Calculations on the (010) surface of Ag4HgSi2S7 (Cc) with r2SCAN meta-GGA yield a surface energy of 0.38 J/m².
Calculations on monoclinic MgGa(HPO4)(PO4)·2H2O (P21, No. 4) with HSE06 hybrid DFT yield a theoretical least direct gap of 6.65 eV.
Calculations on orthorhombic Ga2 Ge1 O5 (Cmcm, No. 63) with HSE06 hybrid DFT yield a theoretical least direct gap of 4.76 eV and a theoretical band gap with spin-orbit coupling of 4.55 eV.
Calculations on tetragonal Al6 Hf1 Ta1 (P4/mmm, No. 123) with r2SCAN meta-GGA yield a density of 6.64 g/cm³, an energy above competing phases of 8 meV/atom, a cohesive energy of 4.88 eV/atom and a states at Fermi level of 0.20 per eV per atom.